Task: estimate the r²SCAN result for Nb2 Se3(10-1) (P2$_{1}$/m).
Answer: electron work function 4.80 eV

Task: estimate the GGA-PBEsol result for N4 Ta2 Zr3(10-10) (P6$_{3}$/mmc).
Answer: electron work function 3.75 eV

Task: estimate the GGA-PBEsol result for Mn7 Nb4 Zr2(01-12) (R-3m) (NSP calculation).
Answer: electron work function 4.13 eV

Task: estimate the r²SCAN result for Ga1 Ge1 Mn4(111) (P4/nmm).
Answer: electron work function 4.12 eV

Q: What does r²SCAN give for Co1 Si2 Y1(001) (Immm) (NSP calculation)?
A: The electron work function is 3.40 eV.

Q: What does r²SCAN give for In2 Mg1 Sb2 Sn2(10-17) (R-3m)?
A: The electron work function is 4.79 eV.

Q: What does r²SCAN give for As1 Co2 Ti1(331) (Fm-3m)?
A: The electron work function is 4.43 eV.

Q: What does r²SCAN give for Au1 Re1 Ta6(221) (Pm-3)?
A: The electron work function is 3.93 eV.

Q: What does r2SCAN+rVV10 give for Cd2 F1 P1(001) (I4$_{1}$/amd)?
A: The electron work function is 4.70 eV.

Task: estimate the r²SCAN result for Li1 Te2 V1(11-2) (C2/m).
Answer: electron work function 4.84 eV

Task: estimate the r2SCAN+rVV10 result for the (215) surface of Cr2Mn3 (I4/mmm).
Answer: electron work function 4.03 eV

Task: estimate the r²SCAN result for Fe9 Ge1(100) (C2) (a different cut).
Answer: electron work function 4.50 eV